Simulation summary

Crystal, Space group, Case, Method, Remark, Result
hexagonal Mg₄PtPdGe₂, "P6̄m2, #187", "(112̄0) slab, 10.9 Å thick film", MS-B86bl, doubtful, density of states within about 0.2 eV of the Fermi energy 0.222 states/eV per atom
tetragonal SrCa₂Al, "P4/mmm, #123", "(110) slab, 5.3 Å thick film", r2SCAN, -, workfunction 2.75 eV
Y2ZnSn, P21/m, "(010) surface, 8.4 Å film", r2SCAN, -, mean NN distance 2.851 Å; geometric slab thickness excluding atomic radii 6.493 Å; min. internuclear distance 2.703 Å
monoclinic Ag₂Cr₂SiS₆, "C2/m, #12", -, r2SCAN+rVV10, not the ground state, magnetization M 0.55 μ_B/atom
triclinic PbCd₂Te₃, "P1, #1", "neutral vacancy on the Pb sublattice (V(Pb)) (site 2 of 2), 36-site supercell, all Δμ = 0 relative to the elemental phases", r2SCAN, -, defect formation energy 2.38 eV
orthorhombic TaIrSi, "Pnma, #62", -, PET-OMAD-S (machine-learned potential), -, formation energy per atom -0.84 eV/atom
orthorhombic Mg₃Gd₂Ni₂, "Cmmm, #65", "(110) slab, 7.6 Å thick film", PBEsol, -, mean NN distance 2.669 Å; geometric slab thickness excluding atomic radii 6.975 Å; min. internuclear distance 2.396 Å
Ni4ZnAl3, P4/mmm, "(110) surface, 10.1 Å film", SG4, -, density of states within about 0.2 eV of the Fermi energy 0.568 states/eV per atom
orthorhombic AgCuAu₂Sn₂, "Immm, #71", -, PET-OMat-S (machine-learned potential), -, compression modulus 83 GPa
fluorite-type CoSi2, Fm-3m, "Rh substituting for Si, 1 in 16", MACE-MPA-0 (machine-learned potential), -, ΔE_sub 0.71 eV
HfTiIr4Zn2, P4/mmm, "Zr substituting for Ti, 1 in 4", r2SCAN+rVV10, -, ΔE_sub 0.32 eV
Ca2Cu4Zn3Al, P-4m2, "neutral Cu-on-Zn antisite (4-fold site), 30-atom cell", HISS, -, density of states within about 0.4 eV of the Fermi energy 0.341 states/eV per atom
MnPtF6, R-3, "(10-10) surface, 6.0 Å film", HSE06, not the ground state, magnetization M 0.50 μ_B/atom
tetragonal ZrTaIr₂, "P4/mmm, #123", "Co substituting for Ir (Co(Ir)), 1/16 substitution", rMS-RPBEl, doubtful: it includes the strain energy of another functional's geometry, ΔE_sub 1.08 eV
rhombohedral In₂Al₂BAs₅, "R3m, #160", -, LDA, -, calculated HOMO-LUMO energy gap ΔEHL 0.000 eV
rhombohedral VHf₂TaC₄, "R3̄m, #166", "(112̄0) slab, 6.3 Å thick film", r2SCAN+SOC, doubtful: it includes the strain energy of another functional's geometry, surface energy 3.39 J m-2